First-principles data

Q: What does r2SCAN+rVV10 give for CuNBr in P21/c?
A: The hole mass (along c) is 1.5 m_e and the hole mass (along b) is 3.9 m_e.

Q: What does DFT (r2SCAN) give for Pu₂Na₂RbO₇ in Cmcm?
A: The hole mass (along a) is 2.1 m_e, the hole mass (along c) is 11 m_e and the hole mass (along b) is 23 m_e.

Task: estimate the DFT (r2SCAN) result for Cu₄Li₂S₃ in C2/m.
Answer: hole mass (along b) 0.20 m_e, hole mass (at 2° from [10−1]) 1.7 m_e and hole mass (at 24° from [101]) 2.0 m_e

Task: estimate the r2SCAN+U result for manganotapiolite (Ta₂MnO₆).
Answer: hole mass (in the ab plane) 4.3 m_e and hole mass (along c) 5.2 m_e

Task: estimate the r2SCAN+rVV10 result for C8H10CuN4O6 in P-1.
Answer: hole mass (at 27° from the normal to the bc plane) 6.4 m_e and hole mass (at 17° from b) 15 m_e

Task: estimate the DFT (r2SCAN) result for ZrNb₃P₆O₂₄ in R3.
Answer: hole mass (in the ab plane) 18 m_e and hole mass (along c) 6.2 m_e

Task: estimate the DFT (r2SCAN) result for CaO₂ in Pna2₁.
Answer: hole mass (along c) 2.6 m_e, hole mass (along b) 7.1 m_e and hole mass (along a) 13 m_e

Task: estimate the r2SCAN+rVV10 result for PuKCsBr₆ in P3̄1c.
Answer: hole mass (in the ab plane) 11 m_e and hole mass (along c) 3.6 m_e